[HSE06] oxygen vacancy near the interface between a HfO2/SiO2 stack and Si0.75Ge0.25(001) strained to the silicon lattice, 0.3 Å into the Si0.75Ge0.25 from interface 1, the upper (001) face of Si0.75Ge0.25 against SiO2, total charge 0, reaction: Si-Si + NH3 → Si-NH2 + H-Si (remark: one path at one site in one model; the molecule starts bonded to another atom; not checked against measurements): initial-state energy relative to the isolated neutral site and gas-phase NH3 = -1.68 eV